Computed values

Task: estimate the r2SCAN+rVV10 result for Ba₃LaScS₆ (space group R3̄c, #167) (at a temperature of 600 K).
Answer: ω at 50% κ_ph accumulation (100 nm grains) 45 cm^-1 and ω at 90% κ_ph accumulation (100 nm grains) 154 cm^-1

Task: estimate the DFT (r2SCAN) result for BaPr₂PdO₅ (space group P4/mbm, #127) (at a temperature of 600 K).
Answer: ω at 50% κ_ph accumulation (100 nm grains) 93 cm^-1 and ω at 90% κ_ph accumulation (100 nm grains) 379 cm^-1